Computed values

With transition-state theory on HSE06-D3(BJ)//r2SCAN+rVV10, we obtain for the reaction OH* + Si(nBu)(OH)3 → C4H11O3Si* + H2O (Si(nBu)(OH)3 = butyltrihydroxysilane) on amorphous SiO2 film surface with an areal OH density of 4.1/nm² (surface cell area 1.45 nm², p = 10 Pa) (remark: r2SCAN+rVV10 missed its lab check on sticking probabilities; one patch of a glass that a learned potential made; the adsorbed and transition states count from slightly different forms of the surface; the reference surface relaxed to a lower form; the slab has a lower form; with estimated vibrations) an Ea(from adsorbed state, 250 °C) in the Arrhenius rate law of 1.37 eV and a common logarithm of the forward reaction rate coefficient (per second, from the adsorbed state) at 250 °C of 0.2.

Calculations on the reaction MoF6 → MoF5* + F* at a full inhibitor layer of acetic acid (bound by AcOH + NH2* → C2H3O2* + NH3; 4.3 per nm²), less one molecule per cell, on a-Si3N4 with 4.3 NH2/nm² and 4.3 NH/nm² (surface cell area 1.16 nm², p = 10 Pa) with transition-state theory on rev-vdW-DF2//r2SCAN+rVV10 (remark: not checked against measurements; its edge-sharing tetrahedra may be unusually reactive; one patch of a glass that a learned potential made; the slab has a lower form; with estimated vibrations) yield an Ea(from adsorbed state, 400 °C) in the Arrhenius rate law of 0.59 eV, a common logarithm of the forward reaction rate coefficient (per second, from the adsorbed state) at 400 °C of 8.4, a log10 of the rate constant of the reverse reaction in s⁻¹ at 400 °C of 5.9 and a log10 of the forward turnover frequency in s⁻¹ at 400 °C, neglecting the reverse reaction of -0.9.